## MoGdO$_4$Cl(001) in C2/m, terminated by O over Mo, from the bulk band edges
HSE06 hybrid DFT results
IP: 8.80 eV

## LaSO$_4$Cl(11$\bar{2}$) in P2$_1$/c, terminated by O over O, from the bulk band edges
r2SCAN meta-GGA results
IP: 8.17 eV

## TiFeRhAl in F-43m, (111) surface, ending in Ti over Rh, from the bulk band edges
r2SCAN meta-GGA results
IP: 3.21 eV

## anti-K2NiF4-type Ca$_4$Sb$_2$O(101), terminated by a half-occupied layer of CaO over Ca, from the bulk band edges
r²SCAN+rVV10 results
IP: 2.91 eV

## SnMgNa$_2$(0001) in P6$_3$/mmc, terminated by Na over MgSn, from the bulk band edges
r2SCAN meta-GGA results
IP: 2.29 eV

## Bi3CuO6 in P2/m, (110) surface, ending in O over O and BiO, from the bulk band edges
HSE06 hybrid DFT results
IP: 6.23 eV

## La$_4$N$_2$Se$_2$S(010) in C2/m, terminated by La$_4$N$_2$Se$_2$S over La$_4$N$_2$Se$_2$S, from the bulk band edges
r2SCAN meta-GGA results
IP: 3.67 eV

## laffittite (HgAgAsS$_3$), (010) facet, terminated by S over Hg, from the bulk band edges
r2SCAN meta-GGA results
IP: 6.12 eV